{"compound": "low-density a-InGaZnO4 (ρ = 4.75 g/cm³)", "system": "In atom (bonded to 5 O; 2.52 Å from the defect) at an O vacancy holding two H (charge 0; as two H on metals; the missing O was bonded to 1 In and 3 Zn; nearest metals Zn at 1.9 Å, In at 2.0 Å, Zn at 2.1 Å, Zn at 2.9 Å and Zn at 3.1 Å)", "method": "DFT-r2SCAN", "remark": "not checked against measurements; a learned potential made the glass; with the core hole its sign may differ", "initial-state chemical shift of the In 1s binding energy from its mean in the defect-free film [eV]": 0.16, "change in the atom's initial-state In 1s binding energy on introducing the defect [eV]": 0.00}